Q: What does the study of adsorption in HSE06+D4 (starting from r²SCAN's structures) give for rhombohedral V16Cd8C11 (0001) (space group R-3m)?
A: The adsorption energy of O by HSE06+D4 is 1.79 eV.

Q: What does the study of adsorption in HSE06+D4 (starting from r²SCAN+rVV10's structures) give for tetragonal CdIn2Te4 (102) (space group I-42m)?
A: The adsorption energy of O by HSE06+D4 is 1.81 eV, the adsorption energy of S by HSE06+D4 is -0.13 eV and the adsorption energy of O less that of S by HSE06+D4 is 1.94 eV.

Q: What does the study of adsorption in HSE06+D4 (starting from r²SCAN+rVV10's structures) give for the (10-10) surface of TlIn7P8 (space group P3m1)?
A: The adsorption energy of O by HSE06+D4 is 0.95 eV.

Task: estimate the the study of adsorption in HSE06+D4 (starting from r²SCAN's structures) result for rhombohedral Sc2Ta3Hg2C4 (0001) (space group R-3m).
Answer: adsorption energy of O by HSE06+D4 1.68 eV

Task: estimate the the study of adsorption in HSE06+D4 (starting from r²SCAN's structures) result for the (010) surface of Lu2Se3 (space group Fddd).
Answer: adsorption energy of O by HSE06+D4 1.14 eV, adsorption energy of S by HSE06+D4 -0.26 eV and adsorption energy of O less that of S by HSE06+D4 1.40 eV

Task: estimate the the study of adsorption in HSE06+D4 (starting from r²SCAN+rVV10's structures) result for tetragonal HgCd2ZnTe4 (112) (space group P-4m2).
Answer: adsorption energy of O by HSE06+D4 1.51 eV, adsorption energy of S by HSE06+D4 -0.47 eV and adsorption energy of O less that of S by HSE06+D4 1.98 eV

Task: estimate the the study of adsorption in HSE06+D4 (starting from r²SCAN+rVV10's structures) result for cubic In7AlAs8 (110) (space group F-43m).
Answer: adsorption energy of O by HSE06+D4 0.25 eV, adsorption energy of S by HSE06+D4 -0.27 eV and adsorption energy of O less that of S by HSE06+D4 0.52 eV

Task: estimate the the study of adsorption in HSE06+D4 (starting from r²SCAN's structures) result for hexagonal Ta16CuGe4C8Se8 (0001) (space group P6_3/mmc).
Answer: adsorption energy of O by HSE06+D4 2.83 eV

Task: estimate the the study of adsorption in HSE06+D4 (starting from r²SCAN's structures) result for tetragonal Sc2GaTe (001) (space group I4_1/amd).
Answer: adsorption energy of O by HSE06+D4 0.58 eV

Task: estimate the the study of adsorption in HSE06+D4 (starting from r²SCAN+rVV10's structures) result for the (111) surface of Ba2AuBi (space group Fm-3m) (slab: large).
Answer: adsorption energy of O by HSE06+D4 0.41 eV, adsorption energy of S by HSE06+D4 -1.80 eV and adsorption energy of O less that of S by HSE06+D4 2.21 eV

Q: What does the study of adsorption in HSE06+D4 (starting from r²SCAN's structures) give for monoclinic Ba3CdSi2 (10-2) (space group P2_1/c)?
A: The adsorption energy of O by HSE06+D4 is -1.59 eV, the adsorption energy of S by HSE06+D4 is -2.45 eV and the adsorption energy of O less that of S by HSE06+D4 is 0.87 eV.

Q: What does the study of adsorption in HSE06+D4 (starting from r²SCAN+rVV10's structures) give for orthorhombic HgCd2Te3 (110) (space group Cmc2_1)?
A: The adsorption energy of O by HSE06+D4 is 2.27 eV, the adsorption energy of S by HSE06+D4 is 0.73 eV and the adsorption energy of O less that of S by HSE06+D4 is 1.53 eV.

Q: What does the study of adsorption in HSE06+D4 (starting from r²SCAN's structures) give for hexagonal Ta12TlGe3C6Se6 (0001) (space group P-62m)?
A: The adsorption energy of O by HSE06+D4 is 2.57 eV.

Q: What does the study of adsorption in HSE06+D4 (starting from r²SCAN's structures) give for the (11-20) surface of Li6CuAl2 (space group R-3m)?
A: The adsorption energy of O by HSE06+D4 is -1.99 eV.

Q: What does the study of adsorption in HSE06+D4 (starting from r²SCAN's structures) give for monoclinic AgAuSe (11-1) (space group C2/m)?
A: The adsorption energy of O by HSE06+D4 is 2.68 eV.

Task: estimate the the study of adsorption in HSE06+D4 (starting from r²SCAN's structures) result for orthorhombic HgZn17PdTe18 (010) (space group Pmn2_1).
Answer: adsorption energy of O by HSE06+D4 2.16 eV, adsorption energy of S by HSE06+D4 0.42 eV and adsorption energy of O less that of S by HSE06+D4 1.74 eV

Task: estimate the the study of adsorption in HSE06+D4 (starting from r²SCAN's structures) result for the (01-12) surface of CuCrO2 (space group R-3m).
Answer: adsorption energy of O by HSE06+D4 2.22 eV, adsorption energy of CO by HSE06+D4 -0.68 eV and adsorption energy of O less that of CO by HSE06+D4 2.90 eV

Q: What does the study of adsorption in HSE06+D4 (starting from r²SCAN's structures) give for rhombohedral V3Cd4C2 (0001) (space group R-3m)?
A: The adsorption energy of O by HSE06+D4 is 1.67 eV.

Task: estimate the the study of adsorption in HSE06+D4 (starting from r²SCAN+rVV10's structures) result for tetragonal Ag2HgGeSe4 (110) (space group I-4).
Answer: adsorption energy of O by HSE06+D4 2.07 eV, adsorption energy of S by HSE06+D4 0.45 eV and adsorption energy of O less that of S by HSE06+D4 1.62 eV

Task: estimate the the study of adsorption in HSE06+D4 (starting from r²SCAN's structures) result for rhombohedral Nb16CuGe4C8Se8 (0001) (space group R3m).
Answer: adsorption energy of O by HSE06+D4 2.70 eV

Task: estimate the the study of adsorption in HSE06+D4 (starting from r²SCAN's structures) result for rhombohedral ScVC2 (10-14) (space group R-3m).
Answer: adsorption energy of O by HSE06+D4 -0.70 eV

Task: estimate the the study of adsorption in HSE06+D4 (starting from r²SCAN's structures) result for orthorhombic ZnIn2GeN4 (110) (space group Pmn2_1).
Answer: adsorption energy of O by HSE06+D4 2.17 eV, adsorption energy of S by HSE06+D4 -0.91 eV and adsorption energy of O less that of S by HSE06+D4 3.08 eV

Q: What does the study of adsorption in HSE06+D4 (starting from r²SCAN's structures) give for tetragonal TiPd8 (110) (space group I4/mmm) (slab: large)?
A: The adsorption energy of O by HSE06+D4 is 1.31 eV, the adsorption energy of CO by HSE06+D4 is -1.97 eV and the adsorption energy of O less that of CO by HSE06+D4 is 3.28 eV.

Task: estimate the the study of adsorption in HSE06+D4 (starting from r²SCAN's structures) result for orthorhombic MgAg6Al2 (310) (space group Immm).
Answer: adsorption energy of O by HSE06+D4 0.15 eV